Calculated properties

formula  symmetry  theory  shear modulus [GPa]  Young's modulus [GPa]  Poisson ratio  density [g/cm³]  hydrostatic bulk modulus [GPa]  universal anisotropy index
YbP5  P21/m  r2SCAN  36.0  87.6  0.22  4.51  45.5  1.3